According to TASK, AlBNP (space group P-6m2) has a calculated direct band gap of 0.835 eV.
According to DFT (PBEsol), BaCaTi2O6 (space group No. 123) (sheared by +6.75% between the [110] and [001] axes) has a calculated direct band gap of 1.862 eV.
According to PBE0, TiF2Cl2 (space group No. 65) has a calculated direct band gap of 3.388 eV.
According to HSE06@PBE, ordered InP0.75As0.25 (space group No. 8) has a calculated direct band gap of 1.020 eV.